With r2SCAN+rVV10, we obtain for AuScSnTe₃ [#11] a mean electron mass of 0.39 electron masses.